crystal  symmetry  case  theory  result
orthorhombic SnGeSeTe  No. 47  -  DFT-r2SCAN  longest Sn bond length in the first coordination shell 3.009 angstrom
monoclinic SnGe  No. 12  +0.8% biaxial strain in the (001) plane  DFT-r2SCAN  longest Sn bond length in the first coordination shell 2.839 angstrom; lattice strain perpendicular to the (001) planes -0.527 %
α-SnS  -  -  DFT-r2SCAN  longest Sn bond length in the first coordination shell 2.644 angstrom
monoclinic YCuSnS3  No. 11  -1.5% biaxial strain in the (001) plane  DFT-HSE06  longest Sn bond length in the first coordination shell 2.705 angstrom; lattice strain perpendicular to the (001) planes 1.095 %
SnGe3S4  Pmmm  -  DFT-r2SCAN  longest Sn bond length in the first coordination shell 2.828 angstrom
SnBr2I2  C2/c  at 1 GPa  r2SCAN+D3(BJ)  longest Sn bond length in the first coordination shell 2.662 angstrom; relative volume change -9.619 %
monoclinic Si8Ge3C3Sn2  No. 6  at 1.5 GPa  DFT-r2SCAN  longest Sn bond length in the first coordination shell 2.595 angstrom; relative volume change -1.433 %
monoclinic Sn7S2Se2Te3  No. 12  -1.5% uniaxial strain along [100]  DFT-PBEsol  longest Sn bond length in the first coordination shell 3.152 angstrom; average strain perpendicular to the loading direction 0.272 %